{"formula": "Ta2O5", "sg": "Pmmn", "case": "-1.6% biaxial strain in the (100) plane", "observed": "unstrained Ta2O5 (phase not stated): refractive index = 2.27 (at 488 nm)", "xc": "HSE06+BSE", "refractive index at 589 nm including excitonic effects": 2.314}
{"formula": "TaCsOBr₂Cl₂", "sg": "C2", "xc": "SevenNet-0 (machine-learned potential)", "compression modulus [GPa]": 11}
{"formula": "PbGaSc₃", "sg": "Pm3̄m", "xc": "DFT-PBEsol", "enthalpy of formation [eV/atom]": -0.2}
{"formula": "Cu₂CaAs₂", "sg": "P3̄m1", "xc": "MS-B86bl", "DOS within ~0.2 eV of EF [states/eV per atom]": 0.721}
{"formula": "MoAuAl", "sg": "I4mm", "xc": "PET-OMAD-S (machine-learned potential)", "elastic constant C44 [GPa]": 52.99, "VRH Poisson's ratio": 0.375, "polycrystalline longitudinal elastic wave velocity vl [km/s]": 4.567, "shear sound speed (polycrystalline) [km/s]": 2.040, "θD from elastic constants [K]": 275.1}
{"formula": "Cd3HgS3Te", "sg": "Pmm2", "xc": "DFT (LDA)", "volume per atom [Å^3/atom]": 26}
{"formula": "CuAuF₆", "sg": "R3̄", "xc": "HISS", "calculated minimum direct band gap [eV]": 1.375}
{"formula": "Cd3HgSSeTe2", "sg": "Cm", "xc": "DFT-PBEsol", "volume per atom [Å^3/atom]": 30}
{"formula": "B₃PAsSb", "sg": "Cm", "xc": "PET-OMat-S (machine-learned potential)", "volume per atom [Å^3/atom]": 14}
{"formula": "WMgSrBaO₆", "sg": "F4̄3m", "case": "P = 5 GPa", "xc": "DFT-HSE06", "calculated minimum direct band gap [eV]": 4.472}
{"formula": "α-HgS", "case": "-0.8% (112̄0) biaxial strain", "xc": "r2SCAN+D3(BJ)", "strain perpendicular to the (112̄0) plane [%]": 0.552}
{"formula": "γ-MgH2", "sg": "Pbcn", "case": "started as Pbcn", "xc": "DFT-PBEsol", "shear sound speed (polycrystalline) [km/s]": 4.684, "θD from elastic constants [K]": 721.6}